Simulation summary

Compound  Space group  System  experiment  Functional  Remark  Surface energy per unit area [J/m²]
cubic Mg$_{3}$CdSe$_{4}$(100) slab  P$\bar{4}$3m, No. 215  -  -  DFT (r2SCAN)  -  0.7
triclinic Sc$_{3}$Ni$_{2}$(001) slab  P$\bar{1}$, No. 2  ISPIN = 1  -  DFT (r2SCAN)  -  1.4
Fe5Al4  I4/mmm  (110) surface  -  DFT (r2SCAN)  -  1.7
rhombohedral Pt$_{2}$Se$_{3}$(0001) slab  R$\bar{3}$m, No. 166  -  -  vdW-DF-cx  -  0.3
tetragonal Cu$_{4}$TiTe$_{4}$(105) slab  I$\bar{4}$2m, No. 121  -  -  DFT (r2SCAN)  -  0.5
triclinic Ba$_{8}$W$_{7}$N$_{24}$Se($\bar{1}$11) slab  P1, No. 1  -  -  DFT (r2SCAN)  may be polar  0.5
Pd6CuTe  C2/m  (31-2) surface  -  DFT (r2SCAN)  -  1.2
NiBeP  F-43m  (111) surface, no spin  -  DFT (r2SCAN)  -  1.2
monoclinic BaPt$_{2}$SnSb(010) slab  P2$_{1}$/m, No. 11  -  -  DFT (r2SCAN)  perhaps lowered by a distortion  0.7
211 MAX phase Hf$_{2}$AlC(10$\bar{1}$0) slab  -  -  -  DFT (r2SCAN)  -  2.0
monoclinic Ti$_{5}$Te(201) slab  C2/m, No. 12  -  -  DFT (r2SCAN)  -  1.5
cubic CaSn$_{3}$(100) slab  Pm$\bar{3}$m, No. 221  -  -  DFT (r2SCAN)  -  0.5
alpha-Al2O3  R-3c  (01-15) surface  Al2O3 (R-3c): mean surface energy = 1 J/m² (from equilibrium with liquid nickel, sessile drop)  DFT (r2SCAN)  -  2.3
monoclinic TlFeSe$_{2}$(20$\bar{1}$) slab  C2/m, No. 12  -  -  DFT (r2SCAN)  -  0.1
orthorhombic GaAl$_{2}$P$_{3}$(100) slab  Pmn2$_{1}$, No. 31  -  -  DFT (r2SCAN)  -  1.0
orthorhombic Hf$_{7}$Sn$_{8}$SiO$_{32}$(010) slab  Fmmm, No. 69  -  -  DFT (r2SCAN)  -  1.2